crystal	symmetry	theory	elastic constant (C44) [GPa]	elastic constant (C55) [GPa]	elastic constant (C66) [GPa]
Ca3La3Pt4	Amm2	DFT (r2SCAN)	15.5	21.6	22.0